Calculated properties

Within PBEsol on HSE06 geometries, Si on Hf's site next to Zr on Hf's site in HfO2 [Pca21] (charge +1, spin 1/2, about C1 symmetry) (remark: the electron may be partly the host's own) is found to have a N↑ − N↓ summed over all Hf atoms of -0.01 electrons, a N↑ − N↓ summed over all O atoms of 1.02 electrons, a N↑ − N↓ summed over all Si atoms of -0.01 electrons and a N↑ − N↓ summed over all Zr atoms of 0.00 electrons.